First-principles data

We ran DD-PBE0 on HSE06 geometries on Sb on N's site in β-Si3N4 in P63/m (charge -3, spin 1/2, on the N site with 3 Si at a mean 1.74 Å, about C1 symmetry, nucleus: N with 3 Si at 1.71 to 1.82 Å, 4.61 Å from the atom with the most spin) (remark: this charge is never the stable one) and found that its ¹⁴N isotropic hyperfine coupling constant is 11.3 MHz, its ¹⁴N anisotropic hyperfine constant b (A∥ = a + 2b) is 1.18 MHz, its quadrupolar coupling constant CQ for nitrogen-14 is -2.33 MHz and its ∫(ρ↑ − ρ↓) dV over the atom's Voronoi cell is 0.029 electrons.